{"formula": "NbVGe2Sb2", "sg": "P4mm, #99", "case": "neutral antimony on the vanadium site, 24-atom supercell, elemental reference states", "xc": "MS-B86bl", "remark": "doubtful: it includes the strain energy of another functional's geometry", "defect formation energy [eV]": 4.2}